indium gallium zinc oxide (InGaZnO4) (P2/m), silicon at the gallium position paired with silicon at the gallium position (Si_Ga–Si_Ga), Ga and Zn ordered in rows, charge +2, Ci but nearly C2h symmetry, local vibrational mode: the 4th highest of 8 | r2SCAN | mode kinetic energy fraction on the 5th largest contributor of the 6 O neighbours 1.66 Å from the defect's Si 0.09 | mode kinetic energy fraction on the 6th largest contributor of the 6 O neighbours 1.66 Å from the defect's Si 0.09